Calculated properties

Q: What does PBEsol on rescaled r²SCAN geometries give for a freestanding (111) thin film (t = 1.78 nm) of iridium (Fm3̄m) (8 atomic layers, 300 K, current along [10-1]) (remark: not checked against measurements)?
A: The ballistic conductance per unit width G/W is 39.7 G₀/nm, the Sharvin conductance per unit cross section GSh/A is 1.74 ×10¹⁵ S/m², the ballistic conductance per unit area relative to bulk is 0.850 and the conductivity relative to bulk at the same constant relaxation time is 0.713.

Task: estimate the DFT-r2SCAN result for a freestanding (101̄0) thin film (t = 0.7 nm) of ruthenium (P6₃/mmc) (6 atomic layers, both faces Ru-terminated and cut 0.78 Å above the next layer, with 8.7 Cl atoms/nm² adsorbed in an ordered layer on the top face, 300 K, current along [1-210]) (remark: not checked against measurements; magnetic here, unlike the bulk, perhaps spuriously; functionals differ widely on its moments; the adsorbed atoms are so close that they probably repel and overlap).
Answer: conductance per unit width in the ballistic limit (Fermi energy shifted by -0.2 eV) 12.1 G₀/nm, conductance per unit width in the ballistic limit (Fermi energy shifted by -0.1 eV) 12.5 G₀/nm, conductance per unit width in the ballistic limit (Fermi energy shifted by +0.1 eV) 12.0 G₀/nm and conductance per unit width in the ballistic limit (Fermi energy shifted by +0.2 eV) 11.5 G₀/nm

Q: What does PBEsol on rescaled r²SCAN geometries give for a free-standing 0.45 nm thick (110) film of Mo (Im-3m) (2 atomic layers, 300 K, current along [1-1-1]) (remark: not checked against measurements)?
A: The ballistic conductance per unit width G/W is 10.6 G₀/nm, the Sharvin conductance per unit cross section GSh/A is 1.85 ×10¹⁵ S/m², the ballistic conductance per unit area relative to bulk is 1.44 and the conductivity relative to bulk at the same constant relaxation time is 1.14.

Task: estimate the DFT-r2SCAN result for a freestanding (101̄0) thin film (t = 0.84 nm) of molybdenum phosphide (P6̄m2) (6 atomic layers, unlike faces with the top one P-terminated, with 9.7 N atoms/nm² adsorbed in an ordered layer on the top face, 300 K, current along [1-210]) (remark: not checked against measurements; the adsorbed layer is unstable against desorbing as molecules).
Answer: ballistic conductance per unit width G/W 5.23 G₀/nm, Sharvin conductance per unit cross section GSh/A 0.482 ×10¹⁵ S/m², ballistic conductance per unit area relative to bulk 0.804, conductivity relative to bulk at the same constant relaxation time 0.637 and G_bal/G_bal,clean along the same crystal direction 0.680

Task: estimate the RPBE on rescaled r²SCAN geometries result for a free-standing 1.24 nm thick (100) film of CoSi2 (Fm-3m) (9 atomic layers, both faces Si-terminated, with 7.1 H atoms/nm² adsorbed in an ordered layer on the top face, 300 K, current along [001]) (remark: not checked against measurements).
Answer: conductance per unit width in the ballistic limit (Fermi energy shifted by -0.2 eV) 12.2 G₀/nm, conductance per unit width in the ballistic limit (Fermi energy shifted by -0.1 eV) 12.1 G₀/nm, conductance per unit width in the ballistic limit (Fermi energy shifted by +0.1 eV) 11.3 G₀/nm and conductance per unit width in the ballistic limit (Fermi energy shifted by +0.2 eV) 10.5 G₀/nm

Q: What does PBEsol + non-self-consistent spin-orbit coupling on rescaled r²SCAN geometries give for a freestanding (110) thin film (t = 1.06 nm) of Al1 Ir1 (Pm3̄m) (5 atomic layers, with 7.9 Cl atoms/nm² adsorbed in an ordered layer on the top face, 300 K, current along [001]) (remark: not checked against measurements; the adsorbed atoms are so close that they probably repel and overlap)?
A: The ballistic conductance per unit width G/W is 9.00 G₀/nm, the Sharvin conductance per unit cross section GSh/A is 0.660 ×10¹⁵ S/m², the ballistic conductance per unit area relative to bulk is 2.02, the conductivity relative to bulk at the same constant relaxation time is 1.86 and the G_bal/G_bal,clean along the same crystal direction is 0.885.